Relaxed structures from a DFT study of an adlayer of CuCp on Al/Cu-terminated η2-CuAl(001) (axes b < c < a)

They can include metastable forms and reference structures, such as a clean host or a free molecule. Learned potentials proposed many of the starting structures, and made any amorphous part.

A slab (Al72C15Cu69H15), relaxed in rev-vdW-DF2 with the first 96 atoms held:
171
Lattice="12.7364 0 0 -3.9308 11.6078 0 0 0 30" pbc="T T F"
Al 2.988 1.012 6
Al 9.356 1.012 6
Cu 0.957 2.48 6.026
Cu 7.325 2.48 6.026
Al 1.677 4.881 6
Al 8.045 4.881 6
Cu -0.354 6.35 6.026
Cu 6.015 6.35 6.026
Al 0.367 8.75 6
Al 6.735 8.75 6
Cu -1.664 10.219 6.026
Cu 4.704 10.219 6.026
Al 0.236 0.08 6.053
Al 6.604 0.08 6.053
Al -1.074 3.949 6.053
Al 5.294 3.949 6.053
Al -2.385 7.819 6.053
Al 3.984 7.819 6.053
Cu 3.058 3.192 7.314
Cu 9.426 3.192 7.314
Cu 1.748 7.061 7.314
Cu 8.116 7.061 7.314
Cu 0.438 10.931 7.314
Cu 6.806 10.931 7.314
Cu 5.284 1.789 7.399
Cu 11.652 1.789 7.399
Cu 3.973 5.659 7.399
Cu 10.341 5.659 7.399
Cu 2.663 9.528 7.399
Cu 9.031 9.528 7.399
Al 0.909 2.464 8.638
Al 7.277 2.464 8.638
Al -0.401 6.334 8.638
Al 5.967 6.334 8.638
Al -1.711 10.203 8.638
Al 4.657 10.203 8.638
Al 3.487 1.181 8.86
Al 9.855 1.181 8.86
Al 2.177 5.05 8.86
Al 8.545 5.05 8.86
Al 0.866 8.919 8.86
Al 7.235 8.919 8.86
Al 4.754 3.767 9.083
Al 11.123 3.767 9.083
Al 3.444 7.636 9.083
Al 9.812 7.636 9.083
Al 2.134 11.505 9.083
Al 8.502 11.505 9.083
Cu 1.69 0.572 10.321
Cu 8.059 0.572 10.321
Cu 0.38 4.442 10.321
Cu 6.748 4.442 10.321
Cu -0.93 8.311 10.321
Cu 5.438 8.311 10.321
Cu 2.605 3.039 10.406
Cu 8.974 3.039 10.406
Cu 1.295 6.908 10.406
Cu 7.663 6.908 10.406
Cu -0.015 10.777 10.406
Cu 6.353 10.777 10.406
Al 3.986 1.35 11.72
Al 10.354 1.35 11.72
Al 0.37 2.282 11.668
Al 6.738 2.282 11.668
Cu 4.707 3.75 11.694
Cu 11.075 3.75 11.694
Al 2.676 5.219 11.72
Al 9.044 5.219 11.72
Al -0.941 6.151 11.668
Al 5.427 6.151 11.668
Cu 3.397 7.62 11.694
Cu 9.765 7.62 11.694
Al 1.366 9.088 11.72
Al 7.734 9.088 11.72
Al -2.251 10.02 11.668
Al 4.117 10.02 11.668
Cu 2.086 11.489 11.694
Cu 8.455 11.489 11.694
Cu 1.75 0.593 12.982
Cu 8.119 0.593 12.982
Cu 0.44 4.462 12.982
Cu 6.808 4.462 12.982
Cu -0.87 8.331 12.982
Cu 5.498 8.331 12.982
Cu 2.666 3.059 13.067
Cu 9.034 3.059 13.067
Cu 1.355 6.928 13.067
Cu 7.723 6.928 13.067
Cu 0.045 10.798 13.067
Cu 6.413 10.798 13.067
Al 4.659 3.734 14.305
Al 11.028 3.734 14.305
Al 3.349 7.604 14.305
Al 9.717 7.604 14.305
Al 2.039 11.473 14.305
Al 8.407 11.473 14.305
Al 0.846 2.432 14.531
Al 7.227 2.433 14.537
Al 5.929 6.323 14.54
Al 4.591 10.188 14.526
Al -0.434 6.322 14.55
Al -1.747 10.199 14.565
Al 9.811 1.162 14.749
Al 3.431 1.179 14.765
Al 2.131 5.013 14.762
Al 8.496 5.018 14.755
Al 0.821 8.917 14.762
Al 7.176 8.912 14.767
Cu 4.135 5.722 16.044
Cu 10.499 5.715 16.048
Cu 1.237 0.411 16.14
Cu 5.446 1.848 16.077
Cu 11.825 1.809 16.098
Cu -0.055 4.28 16.111
Cu 6.309 4.286 16.112
Cu -1.371 8.177 16.105
Cu 5.021 8.181 16.116
Cu 2.838 9.57 16.088
Cu 9.16 9.616 16.057
Cu 7.588 0.404 16.152
Cu 9.683 1.143 17.241
Al 4.022 3.503 17.198
Al 10.388 3.483 17.173
Al 2.698 7.398 17.215
Al 9.067 7.365 17.232
Al 1.374 11.237 17.154
Cu 3.342 1.131 17.276
Al 1.343 2.601 17.295
Al 7.694 2.6 17.308
Cu 2.001 4.999 17.285
Cu 8.367 4.987 17.277
Cu 0.721 8.846 17.284
Cu 7.103 8.876 17.329
Al 5.158 10.372 17.258
Al -0.027 6.468 17.365
Al 6.359 6.476 17.352
Al -1.272 10.336 17.371
Al 7.812 11.363 17.557
Cu 9.345 9.502 18.501
Cu 10.482 5.64 18.571
Cu 4.092 5.703 18.561
H 12.208 1.232 19.621
C 12.198 0.148 19.756
C -3.255 11.004 20.037
H -2.25 11.419 19.981
H 0.206 5.259 20.137
H 6.615 6.191 20.078
H 11.196 3.195 20.239
C 5.547 6.007 20.184
H 4.68 8.08 20.248
C 10.942 4.25 20.306
C -0.872 5.342 20.26
C 4.53 7.005 20.33
H 6.14 11.328 20.343
H 5.441 3.765 20.358
C 4.931 4.726 20.372
C 7.185 11.022 20.364
C -1.611 6.55 20.466
H -1.191 7.553 20.492
H 8.726 4.206 20.645
C 9.644 4.783 20.558
C 3.55 4.94 20.642
C 9.753 6.196 20.649
C 3.302 6.342 20.611
C 9.1 9.803 20.687
H 2.81 4.163 20.818
H 2.341 6.828 20.762
H 8.935 6.891 20.821
C 7.679 9.831 20.877
H -2.948 9.081 21.125
H 7.089 9.033 21.326

A slab (Al72C15Cu69H15), relaxed in rev-vdW-DF2 with the first 96 atoms held:
171
Lattice="12.7364 0 0 -3.9308 11.6078 0 0 0 30" pbc="T T F"
Al 2.988 1.012 6
Al 9.356 1.012 6
Cu 0.957 2.48 6.026
Cu 7.325 2.48 6.026
Al 1.677 4.881 6
Al 8.045 4.881 6
Cu -0.354 6.35 6.026
Cu 6.015 6.35 6.026
Al 0.367 8.75 6
Al 6.735 8.75 6
Cu -1.664 10.219 6.026
Cu 4.704 10.219 6.026
Al 0.236 0.08 6.053
Al 6.604 0.08 6.053
Al -1.074 3.949 6.053
Al 5.294 3.949 6.053
Al -2.385 7.819 6.053
Al 3.984 7.819 6.053
Cu 3.058 3.192 7.314
Cu 9.426 3.192 7.314
Cu 1.748 7.061 7.314
Cu 8.116 7.061 7.314
Cu 0.438 10.931 7.314
Cu 6.806 10.931 7.314
Cu 5.284 1.789 7.399
Cu 11.652 1.789 7.399
Cu 3.973 5.659 7.399
Cu 10.341 5.659 7.399
Cu 2.663 9.528 7.399
Cu 9.031 9.528 7.399
Al 0.909 2.464 8.638
Al 7.277 2.464 8.638
Al -0.401 6.334 8.638
Al 5.967 6.334 8.638
Al -1.711 10.203 8.638
Al 4.657 10.203 8.638
Al 3.487 1.181 8.86
Al 9.855 1.181 8.86
Al 2.177 5.05 8.86
Al 8.545 5.05 8.86
Al 0.866 8.919 8.86
Al 7.235 8.919 8.86
Al 4.754 3.767 9.083
Al 11.123 3.767 9.083
Al 3.444 7.636 9.083
Al 9.812 7.636 9.083
Al 2.134 11.505 9.083
Al 8.502 11.505 9.083
Cu 1.69 0.572 10.321
Cu 8.059 0.572 10.321
Cu 0.38 4.442 10.321
Cu 6.748 4.442 10.321
Cu -0.93 8.311 10.321
Cu 5.438 8.311 10.321
Cu 2.605 3.039 10.406
Cu 8.974 3.039 10.406
Cu 1.295 6.908 10.406
Cu 7.663 6.908 10.406
Cu -0.015 10.777 10.406
Cu 6.353 10.777 10.406
Al 3.986 1.35 11.72
Al 10.354 1.35 11.72
Al 0.37 2.282 11.668
Al 6.738 2.282 11.668
Cu 4.707 3.75 11.694
Cu 11.075 3.75 11.694
Al 2.676 5.219 11.72
Al 9.044 5.219 11.72
Al -0.941 6.151 11.668
Al 5.427 6.151 11.668
Cu 3.397 7.62 11.694
Cu 9.765 7.62 11.694
Al 1.366 9.088 11.72
Al 7.734 9.088 11.72
Al -2.251 10.02 11.668
Al 4.117 10.02 11.668
Cu 2.086 11.489 11.694
Cu 8.455 11.489 11.694
Cu 1.75 0.593 12.982
Cu 8.119 0.593 12.982
Cu 0.44 4.462 12.982
Cu 6.808 4.462 12.982
Cu -0.87 8.331 12.982
Cu 5.498 8.331 12.982
Cu 2.666 3.059 13.067
Cu 9.034 3.059 13.067
Cu 1.355 6.928 13.067
Cu 7.723 6.928 13.067
Cu 0.045 10.798 13.067
Cu 6.413 10.798 13.067
Al 4.659 3.734 14.305
Al 11.028 3.734 14.305
Al 3.349 7.604 14.305
Al 9.717 7.604 14.305
Al 2.039 11.473 14.305
Al 8.407 11.473 14.305
Al -0.455 6.316 14.546
Al -1.783 10.18 14.534
Al 4.619 10.188 14.55
Al 0.869 2.445 14.556
Al 7.239 2.459 14.555
Al 5.927 6.312 14.551
Al 3.432 1.141 14.765
Al 9.81 1.161 14.75
Al 2.118 5.034 14.767
Al 8.491 5.036 14.768
Al 0.793 8.915 14.774
Al 7.192 8.906 14.761
Cu 5.441 1.831 16.036
Cu 11.803 1.83 16.039
Cu 2.82 9.588 16.044
Cu 7.622 0.442 16.125
Cu -0.055 4.282 16.121
Cu 6.312 4.289 16.135
Cu 4.127 5.715 16.054
Cu 10.495 5.711 16.057
Cu 5.001 8.152 16.13
Cu 9.188 9.595 16.079
Cu 1.23 0.432 16.182
Cu -1.398 8.155 16.198
Al 2.731 7.38 17.206
Al 9.065 7.394 17.169
Al 1.407 11.288 17.208
Al 7.747 11.258 17.181
Cu 9.721 1.137 17.284
Cu 3.361 1.151 17.298
Al 1.39 2.606 17.34
Al 7.756 2.598 17.337
Al 4.109 3.532 17.262
Al 10.475 3.526 17.277
Cu 2.075 5.001 17.301
Cu 8.442 5.001 17.295
Al 0.052 6.489 17.315
Al 6.403 6.504 17.34
Cu 0.707 8.871 17.297
Cu 7.081 8.88 17.287
Al -1.265 10.377 17.297
Al 5.054 10.347 17.357
Cu 2.811 9.598 18.563
Cu 0.046 4.315 18.665
Cu 6.415 4.314 18.672
H 10.162 3.678 19.95
C 11.202 3.94 20.142
H 3.834 4.639 20.061
H 5.031 2.215 20.205
H -0.531 1.937 20.328
C 4.889 4.455 20.26
H -1.609 6.183 20.292
H 5.156 9.166 20.266
C 4.088 9.358 20.335
H 3.985 11.601 20.347
C -0.466 3.021 20.398
C 5.519 3.177 20.352
C -1.034 5.263 20.375
C 3.057 8.371 20.442
C 3.468 10.645 20.392
C 5.882 5.452 20.534
H 3.207 7.293 20.466
C 2.061 10.449 20.535
H 5.713 6.525 20.581
C 1.812 9.049 20.575
H 1.311 11.232 20.617
C 6.892 3.387 20.689
H 0.834 8.582 20.665
H 7.634 2.607 20.846
C 0.674 3.774 20.801
C 7.109 4.786 20.812
C 0.324 5.151 20.791
H 0.984 5.98 21.037
H 1.648 3.363 21.056
H 8.053 5.267 21.059

A slab (Al72C20Cu70H20), relaxed in rev-vdW-DF2 with the first 96 atoms held:
182
Lattice="12.7364 0 0 -3.9308 11.6078 0 0 0 30" pbc="T T F"
Al 2.988 1.012 6
Al 9.356 1.012 6
Cu 0.957 2.48 6.026
Cu 7.325 2.48 6.026
Al 1.677 4.881 6
Al 8.045 4.881 6
Cu -0.354 6.35 6.026
Cu 6.015 6.35 6.026
Al 0.367 8.75 6
Al 6.735 8.75 6
Cu -1.664 10.219 6.026
Cu 4.704 10.219 6.026
Al 0.236 0.08 6.053
Al 6.604 0.08 6.053
Al -1.074 3.949 6.053
Al 5.294 3.949 6.053
Al -2.385 7.819 6.053
Al 3.984 7.819 6.053
Cu 3.058 3.192 7.314
Cu 9.426 3.192 7.314
Cu 1.748 7.061 7.314
Cu 8.116 7.061 7.314
Cu 0.438 10.931 7.314
Cu 6.806 10.931 7.314
Cu 5.284 1.789 7.399
Cu 11.652 1.789 7.399
Cu 3.973 5.659 7.399
Cu 10.341 5.659 7.399
Cu 2.663 9.528 7.399
Cu 9.031 9.528 7.399
Al 0.909 2.464 8.638
Al 7.277 2.464 8.638
Al -0.401 6.334 8.638
Al 5.967 6.334 8.638
Al -1.711 10.203 8.638
Al 4.657 10.203 8.638
Al 3.487 1.181 8.86
Al 9.855 1.181 8.86
Al 2.177 5.05 8.86
Al 8.545 5.05 8.86
Al 0.866 8.919 8.86
Al 7.235 8.919 8.86
Al 4.754 3.767 9.083
Al 11.123 3.767 9.083
Al 3.444 7.636 9.083
Al 9.812 7.636 9.083
Al 2.134 11.505 9.083
Al 8.502 11.505 9.083
Cu 1.69 0.572 10.321
Cu 8.059 0.572 10.321
Cu 0.38 4.442 10.321
Cu 6.748 4.442 10.321
Cu -0.93 8.311 10.321
Cu 5.438 8.311 10.321
Cu 2.605 3.039 10.406
Cu 8.974 3.039 10.406
Cu 1.295 6.908 10.406
Cu 7.663 6.908 10.406
Cu -0.015 10.777 10.406
Cu 6.353 10.777 10.406
Al 3.986 1.35 11.72
Al 10.354 1.35 11.72
Al 0.37 2.282 11.668
Al 6.738 2.282 11.668
Cu 4.707 3.75 11.694
Cu 11.075 3.75 11.694
Al 2.676 5.219 11.72
Al 9.044 5.219 11.72
Al -0.941 6.151 11.668
Al 5.427 6.151 11.668
Cu 3.397 7.62 11.694
Cu 9.765 7.62 11.694
Al 1.366 9.088 11.72
Al 7.734 9.088 11.72
Al -2.251 10.02 11.668
Al 4.117 10.02 11.668
Cu 2.086 11.489 11.694
Cu 8.455 11.489 11.694
Cu 1.75 0.593 12.982
Cu 8.119 0.593 12.982
Cu 0.44 4.462 12.982
Cu 6.808 4.462 12.982
Cu -0.87 8.331 12.982
Cu 5.498 8.331 12.982
Cu 2.666 3.059 13.067
Cu 9.034 3.059 13.067
Cu 1.355 6.928 13.067
Cu 7.723 6.928 13.067
Cu 0.045 10.798 13.067
Cu 6.413 10.798 13.067
Al 4.659 3.734 14.305
Al 11.028 3.734 14.305
Al 3.349 7.604 14.305
Al 9.717 7.604 14.305
Al 2.039 11.473 14.305
Al 8.407 11.473 14.305
Al -0.463 6.291 14.529
Al 5.905 6.292 14.529
Al -1.783 10.168 14.511
Al 4.585 10.169 14.511
Al 0.857 2.471 14.55
Al 7.228 2.472 14.552
Al 0.845 8.915 14.74
Al 7.213 8.915 14.74
Al 3.434 1.155 14.761
Al 9.802 1.154 14.762
Al 2.08 5.025 14.809
Al 8.449 5.027 14.808
Cu 11.841 1.749 16.033
Cu 5.473 1.75 16.03
Cu 4.087 5.787 16.046
Cu 10.455 5.787 16.047
Cu 1.295 0.404 16.095
Cu 7.662 0.405 16.096
Cu -1.347 8.175 16.081
Cu 5.021 8.176 16.08
Cu 2.864 9.592 16.13
Cu 9.232 9.591 16.13
Cu -0.125 4.275 16.329
Cu 6.243 4.277 16.326
Al 10.23 3.45 16.946
Al 3.866 3.45 16.95
Al 0.181 6.593 17.208
Al 6.549 6.595 17.208
Cu 0.79 8.919 17.228
Cu 7.158 8.92 17.228
Al -1.177 10.347 17.23
Al 5.193 10.348 17.227
Cu 3.398 1.082 17.309
Cu 9.765 1.085 17.31
Al 1.358 2.558 17.329
Al 7.72 2.559 17.335
Cu 2.053 5.027 17.328
Cu 8.42 5.028 17.327
Al 2.88 7.468 17.555
Al 9.248 7.467 17.556
Al 1.601 11.283 17.584
Al 7.969 11.286 17.583
Cu 5.465 2.373 18.446
Cu 11.842 2.403 18.444
Cu -1.559 5.192 18.372
Cu 4.806 5.198 18.371
C 3.299 7.5 19.718
C 9.665 7.497 19.718
H -3.478 10.597 19.713
H 2.924 10.61 19.704
C 2.184 11.415 19.728
C 8.537 11.419 19.724
H -0.823 7.595 19.819
H 5.547 7.587 19.823
H 1.217 1.494 19.938
C -1.725 6.99 19.906
C 4.643 6.986 19.907
H 3.084 8.564 19.857
H 9.446 8.559 19.859
C 0.175 1.179 19.965
C 6.527 1.184 19.977
H 7.563 1.52 19.961
H 1.324 6.534 20.239
C 2.409 6.462 20.209
H 7.695 6.521 20.241
C 8.781 6.454 20.21
H 0.279 10.365 20.312
H 6.606 10.418 20.313
C 0.868 11.281 20.312
C 7.217 11.32 20.308
C -1.805 5.672 20.411
C 4.555 5.668 20.411
C 5.436 1.86 20.577
C 11.838 1.885 20.562
C 3.155 5.356 20.58
C 9.533 5.353 20.582
C 4.374 0.912 20.766
C 10.754 0.963 20.756
H -0.965 5.105 20.814
H 5.392 5.096 20.813
H 2.764 4.399 20.921
H 9.147 4.395 20.925
H -0.835 2.884 20.992
H 5.471 2.861 21.006
H 3.395 1.14 21.184
H 9.781 1.217 21.174

A slab (Al72C20Cu70H20), relaxed in rev-vdW-DF2 with the first 96 atoms held:
182
Lattice="12.7364 0 0 -3.9308 11.6078 0 0 0 30" pbc="T T F"
Al 2.988 1.012 6
Al 9.356 1.012 6
Cu 0.957 2.48 6.026
Cu 7.325 2.48 6.026
Al 1.677 4.881 6
Al 8.045 4.881 6
Cu -0.354 6.35 6.026
Cu 6.015 6.35 6.026
Al 0.367 8.75 6
Al 6.735 8.75 6
Cu -1.664 10.219 6.026
Cu 4.704 10.219 6.026
Al 0.236 0.08 6.053
Al 6.604 0.08 6.053
Al -1.074 3.949 6.053
Al 5.294 3.949 6.053
Al -2.385 7.819 6.053
Al 3.984 7.819 6.053
Cu 3.058 3.192 7.314
Cu 9.426 3.192 7.314
Cu 1.748 7.061 7.314
Cu 8.116 7.061 7.314
Cu 0.438 10.931 7.314
Cu 6.806 10.931 7.314
Cu 5.284 1.789 7.399
Cu 11.652 1.789 7.399
Cu 3.973 5.659 7.399
Cu 10.341 5.659 7.399
Cu 2.663 9.528 7.399
Cu 9.031 9.528 7.399
Al 0.909 2.464 8.638
Al 7.277 2.464 8.638
Al -0.401 6.334 8.638
Al 5.967 6.334 8.638
Al -1.711 10.203 8.638
Al 4.657 10.203 8.638
Al 3.487 1.181 8.86
Al 9.855 1.181 8.86
Al 2.177 5.05 8.86
Al 8.545 5.05 8.86
Al 0.866 8.919 8.86
Al 7.235 8.919 8.86
Al 4.754 3.767 9.083
Al 11.123 3.767 9.083
Al 3.444 7.636 9.083
Al 9.812 7.636 9.083
Al 2.134 11.505 9.083
Al 8.502 11.505 9.083
Cu 1.69 0.572 10.321
Cu 8.059 0.572 10.321
Cu 0.38 4.442 10.321
Cu 6.748 4.442 10.321
Cu -0.93 8.311 10.321
Cu 5.438 8.311 10.321
Cu 2.605 3.039 10.406
Cu 8.974 3.039 10.406
Cu 1.295 6.908 10.406
Cu 7.663 6.908 10.406
Cu -0.015 10.777 10.406
Cu 6.353 10.777 10.406
Al 3.986 1.35 11.72
Al 10.354 1.35 11.72
Al 0.37 2.282 11.668
Al 6.738 2.282 11.668
Cu 4.707 3.75 11.694
Cu 11.075 3.75 11.694
Al 2.676 5.219 11.72
Al 9.044 5.219 11.72
Al -0.941 6.151 11.668
Al 5.427 6.151 11.668
Cu 3.397 7.62 11.694
Cu 9.765 7.62 11.694
Al 1.366 9.088 11.72
Al 7.734 9.088 11.72
Al -2.251 10.02 11.668
Al 4.117 10.02 11.668
Cu 2.086 11.489 11.694
Cu 8.455 11.489 11.694
Cu 1.75 0.593 12.982
Cu 8.119 0.593 12.982
Cu 0.44 4.462 12.982
Cu 6.808 4.462 12.982
Cu -0.87 8.331 12.982
Cu 5.498 8.331 12.982
Cu 2.666 3.059 13.067
Cu 9.034 3.059 13.067
Cu 1.355 6.928 13.067
Cu 7.723 6.928 13.067
Cu 0.045 10.798 13.067
Cu 6.413 10.798 13.067
Al 4.659 3.734 14.305
Al 11.028 3.734 14.305
Al 3.349 7.604 14.305
Al 9.717 7.604 14.305
Al 2.039 11.473 14.305
Al 8.407 11.473 14.305
Al 0.831 2.43 14.526
Al 7.248 2.438 14.543
Al -0.474 6.336 14.536
Al 5.926 6.318 14.535
Al 4.612 10.201 14.543
Al -1.76 10.157 14.553
Al 3.434 1.176 14.741
Al 9.827 1.17 14.778
Al 2.131 5.026 14.756
Al 8.491 5.038 14.76
Al 0.79 8.888 14.78
Al 7.184 8.898 14.755
Cu 5.449 1.852 16.023
Cu 10.515 5.631 16.047
Cu 4.151 5.718 16.045
Cu 2.824 9.576 16.031
Cu 1.265 0.429 16.102
Cu 7.626 0.426 16.125
Cu -0.034 4.282 16.1
Cu 6.341 4.271 16.118
Cu 4.999 8.193 16.122
Cu 9.142 9.651 16.054
Cu 11.831 1.844 16.163
Cu -1.44 8.149 16.325
Al 8.889 7.323 16.96
Al 4.085 3.507 17.217
Al 2.749 7.422 17.228
Al 1.494 11.295 17.248
Cu 9.759 1.15 17.298
Cu 3.387 1.163 17.252
Al 1.381 2.603 17.27
Al 7.788 2.632 17.311
Cu 2.064 4.983 17.267
Cu 8.427 4.969 17.311
Al 0.126 6.485 17.263
Al 6.334 6.454 17.338
Cu 0.762 8.89 17.279
Cu 7.079 8.899 17.301
Al -1.173 10.427 17.285
Al 5.16 10.381 17.303
Al 10.562 3.571 17.574
Al 7.921 11.305 17.573
Cu -2.112 6.437 18.42
Cu -2.946 9.066 18.411
Cu 4.122 5.704 18.585
Cu 7.678 0.444 18.674
H -0.931 2.897 19.705
C 11.175 3.791 19.685
C 8.414 11.411 19.722
H 12.167 0.878 19.817
H 0.093 5.323 19.76
H -2.069 11.442 19.798
H 4.962 1.054 19.899
C -0.97 5.11 19.867
H 1.777 10.061 19.884
C -2.987 10.865 19.9
C 2.411 10.909 20.142
C 5.947 0.67 20.161
H 6.537 5.214 20.188
H 5.514 7.718 20.214
C 9.876 3.853 20.323
C 5.487 5.474 20.311
C 4.946 6.797 20.333
C 7.51 10.424 20.285
H 6.43 10.531 20.319
H 9.178 3.022 20.365
C 4.408 4.556 20.504
C -1.926 5.939 20.5
C 3.536 6.692 20.541
C -3.103 9.575 20.465
C 7.06 1.444 20.608
H 4.494 3.474 20.576
H 2.84 7.524 20.628
C 3.77 10.838 20.576
C 3.21 5.311 20.657
C 8.234 9.315 20.688
H 4.339 9.922 20.716
H 7.058 2.52 20.764
H 2.219 4.899 20.83
C 9.641 5.144 20.764
C 8.137 0.551 20.881
H -1.721 6.926 20.913
H -2.271 8.997 20.867
H 7.826 8.387 21.086
H 8.724 5.513 21.22
H 9.116 0.827 21.265

A slab (Al72C20Cu70H20), relaxed in rev-vdW-DF2 with the first 96 atoms held:
182
Lattice="12.7364 0 0 -3.9308 11.6078 0 0 0 30" pbc="T T F"
Al 2.988 1.012 6
Al 9.356 1.012 6
Cu 0.957 2.48 6.026
Cu 7.325 2.48 6.026
Al 1.677 4.881 6
Al 8.045 4.881 6
Cu -0.354 6.35 6.026
Cu 6.015 6.35 6.026
Al 0.367 8.75 6
Al 6.735 8.75 6
Cu -1.664 10.219 6.026
Cu 4.704 10.219 6.026
Al 0.236 0.08 6.053
Al 6.604 0.08 6.053
Al -1.074 3.949 6.053
Al 5.294 3.949 6.053
Al -2.385 7.819 6.053
Al 3.984 7.819 6.053
Cu 3.058 3.192 7.314
Cu 9.426 3.192 7.314
Cu 1.748 7.061 7.314
Cu 8.116 7.061 7.314
Cu 0.438 10.931 7.314
Cu 6.806 10.931 7.314
Cu 5.284 1.789 7.399
Cu 11.652 1.789 7.399
Cu 3.973 5.659 7.399
Cu 10.341 5.659 7.399
Cu 2.663 9.528 7.399
Cu 9.031 9.528 7.399
Al 0.909 2.464 8.638
Al 7.277 2.464 8.638
Al -0.401 6.334 8.638
Al 5.967 6.334 8.638
Al -1.711 10.203 8.638
Al 4.657 10.203 8.638
Al 3.487 1.181 8.86
Al 9.855 1.181 8.86
Al 2.177 5.05 8.86
Al 8.545 5.05 8.86
Al 0.866 8.919 8.86
Al 7.235 8.919 8.86
Al 4.754 3.767 9.083
Al 11.123 3.767 9.083
Al 3.444 7.636 9.083
Al 9.812 7.636 9.083
Al 2.134 11.505 9.083
Al 8.502 11.505 9.083
Cu 1.69 0.572 10.321
Cu 8.059 0.572 10.321
Cu 0.38 4.442 10.321
Cu 6.748 4.442 10.321
Cu -0.93 8.311 10.321
Cu 5.438 8.311 10.321
Cu 2.605 3.039 10.406
Cu 8.974 3.039 10.406
Cu 1.295 6.908 10.406
Cu 7.663 6.908 10.406
Cu -0.015 10.777 10.406
Cu 6.353 10.777 10.406
Al 3.986 1.35 11.72
Al 10.354 1.35 11.72
Al 0.37 2.282 11.668
Al 6.738 2.282 11.668
Cu 4.707 3.75 11.694
Cu 11.075 3.75 11.694
Al 2.676 5.219 11.72
Al 9.044 5.219 11.72
Al -0.941 6.151 11.668
Al 5.427 6.151 11.668
Cu 3.397 7.62 11.694
Cu 9.765 7.62 11.694
Al 1.366 9.088 11.72
Al 7.734 9.088 11.72
Al -2.251 10.02 11.668
Al 4.117 10.02 11.668
Cu 2.086 11.489 11.694
Cu 8.455 11.489 11.694
Cu 1.75 0.593 12.982
Cu 8.119 0.593 12.982
Cu 0.44 4.462 12.982
Cu 6.808 4.462 12.982
Cu -0.87 8.331 12.982
Cu 5.498 8.331 12.982
Cu 2.666 3.059 13.067
Cu 9.034 3.059 13.067
Cu 1.355 6.928 13.067
Cu 7.723 6.928 13.067
Cu 0.045 10.798 13.067
Cu 6.413 10.798 13.067
Al 4.659 3.734 14.305
Al 11.028 3.734 14.305
Al 3.349 7.604 14.305
Al 9.717 7.604 14.305
Al 2.039 11.473 14.305
Al 8.407 11.473 14.305
Al 4.607 10.18 14.544
Al 0.876 2.485 14.604
Al 7.209 2.454 14.557
Al -0.414 6.316 14.6
Al 5.966 6.312 14.614
Al -1.727 10.201 14.569
Al 2.128 5.032 14.739
Al 8.506 5.009 14.72
Al 0.834 8.909 14.719
Al 7.148 8.924 14.743
Al 3.428 1.167 14.765
Al 9.802 1.16 14.777
Cu 9.156 9.56 15.919
Cu 4.119 5.719 16.03
Cu 10.494 5.694 16.017
Cu 2.824 9.586 16.041
Cu 7.615 0.415 16.119
Cu 1.25 0.46 16.084
Cu 11.818 1.804 16.088
Cu 5.398 1.861 16.056
Cu -1.4 8.166 16.148
Cu -0.112 4.279 16.222
Cu 6.233 4.292 16.249
Cu 5.008 8.12 16.2
Al 10.359 3.496 17.131
Al 2.589 7.402 17.107
Al 3.934 3.519 17.218
Cu 1.927 5.041 17.243
Cu 8.386 4.955 17.207
Al 9.064 7.301 17.171
Cu 0.708 8.904 17.211
Cu 9.752 1.095 17.314
Cu 3.304 1.171 17.319
Al 7.696 2.604 17.335
Cu 7.126 8.84 17.27
Al 5.151 10.309 17.318
Al 1.447 11.299 17.26
Al -1.23 10.357 17.358
Al 7.876 11.225 17.38
Al 6.389 6.439 17.633
Al -0.172 6.497 17.566
Al 1.221 2.657 17.661
Cu 9.421 9.418 18.4
Cu 3.913 5.789 18.499
Cu 1.234 0.252 18.622
Cu 7.696 0.393 18.643
H -0.341 3.427 19.595
H 9.659 6.322 19.702
C -0.854 6.656 19.665
C 0.467 2.724 19.81
C -2.244 7.022 19.771
H -0.533 5.635 19.901
C 6.246 6.56 19.901
H 7.081 7.267 19.89
H 4.532 8.027 19.889
H 1.057 11.546 19.899
C 4.867 7.002 20.041
C 6.043 0.133 20.096
C -0.104 7.825 20.108
C -2.33 8.378 20.147
H 11.963 0.872 20.162
C 0.214 1.333 20.161
H 6.106 2.377 20.195
H 0.981 7.872 20.198
C 6.623 1.427 20.31
H 2.212 4.043 20.287
H 2.976 9.685 20.342
C 1.732 3.073 20.387
C -0.985 8.855 20.366
C 3.115 10.763 20.387
H 7.216 4.635 20.52
C 6.315 5.244 20.471
C 4.13 5.941 20.625
H 9.5 8.847 20.555
C 7.966 1.239 20.744
H -0.718 9.866 20.672
C 1.365 0.858 20.84
C 4.299 11.449 20.784
C 5.043 4.858 20.874
C 2.294 1.932 20.958
H 8.678 2.028 20.977
H 3.102 6.006 20.982
H 5.242 10.983 21.06
H 4.762 3.899 21.306
H -2.465 11.484 21.302
H 3.287 1.855 21.398
